Computed values

rev-vdW-DF2 predicts that AlHI2/Ni2Al3(10-11) (Al-terminated) (remark: this method missed its lab check on binding energies) has a harmonic free energy of adsorption at 10 Pa (200 °C) of -1.38 eV, a harmonic free energy of adsorption at 10 Pa (300 °C) of -1.11 eV and a harmonic free energy of adsorption at 10 Pa (400 °C) of -0.85 eV.
HSE06-D3(BJ)//r2SCAN+rVV10 predicts that the reaction O-H* + Zr(MeCp)2Me(OMe) → O-Zr(MeCp)2(OMe)* + CH4 (first ligand exchange) on hydroxylated α-Al2O3(0001), with 15.3 bridging OH per nm² (1.37 nm² cell) has a calculated gap of the thin slab with its surface states (before the step) of 5.60 eV, a highest occupied level of the slab (before the step, relative to vacuum) of -6.36 eV, a lowest unoccupied level of the slab (before the step, relative to vacuum) of -0.76 eV, a calculated gap of the thin slab with its surface states (after the step, with any gaseous product gone) of 4.05 eV, a highest occupied level of the slab (after the step, with any gaseous product gone, relative to vacuum) of -5.33 eV and a lowest unoccupied level of the slab (after the step, with any gaseous product gone, relative to vacuum) of -1.28 eV.